compound & space group & functional & N(E$_{F}$) [per eV per atom] \\
\hline
trigonal Mn$_{2}$RhTe$_{6}$ & P$\bar{3}$1m, No. 162 & r2SCAN+rVV10 & 0.25 \\
GaHf2Te4 & C2/m & r2SCAN+rVV10 & 0.35 \\
monoclinic Cr$_{3}$Al$_{8}$ & C2/m, No. 12 & DFT-r2SCAN & 0.37 \\
hexagonal YSc$_{3}$Mg$_{3}$ & P6$_{3}$/m, No. 176 & DFT-r2SCAN & 0.84 \\